First-principles data

amorphous Ga-Zn-O with Ga:Zn = 5:1, Ga atom (bonded to 4 O; to 5 O without the defect; 3.51 Å from the defect) at an O vacancy holding two H (charge 0; as two H on metals; the missing O was bonded to 3 Ga; nearest metals Ga at 1.7 Å, Ga at 1.9 Å, Ga at 2.0 Å, Ga at 3.2 Å and Zn at 3.2 Å) by r2SCAN meta-GGA (remark: not checked against measurements; a learned potential made the glass; includes a lasting rearrangement of the glass; with the core hole its sign may differ) → Ga 1s binding energy shift without final-state effects, relative to the Ga average in the defect-free film 0.77 eV, Ga 1s binding energy shift without final-state effects, relative to the same atom in the absence of the defect 0.90 eV